* Co2WSi3 (P-4m2), Nb_W, 1 in every 4 substituted: GGA-PBEsol energy of substitution -0.65 eV
* NiZrGeAs (P4/nmm), Pt_Ni, 1 in every 8 substituted: BEEF-vdW (remark: doubtful: it includes the strain energy of another functional's geometry) energy of substitution 0.42 eV
* ordered Cd0.5Zn0.5S0.25Se0.75 (Amm2), Hg_Cd, 1 in every 8 substituted: GGA-PBEsol energy of substitution 0.78 eV
* YB6 (Pm-3m), In substituting for Y, 1 in 8: SevenNet-0 (machine-learned potential) energy of substitution 4.06 eV
* 1T-PdTe2, Cl_Te, 1 in every 36 substituted: DFT-LDA (remark: doubtful: it includes the strain energy of another functional's geometry) energy of substitution -0.22 eV
* VMo7 (R-3m), Hf_V, 1 in every 4 substituted: GGA-PBEsol energy of substitution 0.13 eV
* LaZnIn (P31m), Al_Zn (next to 3 In and 6 La), 1 in every 9 substituted: GGA-PBEsol energy of substitution -0.03 eV
* β-ZnMoO4, Fe_Zn, 1 in every 4 substituted: mBEEF (remark: doubtful: it includes the strain energy of another functional's geometry) energy of substitution 0.43 eV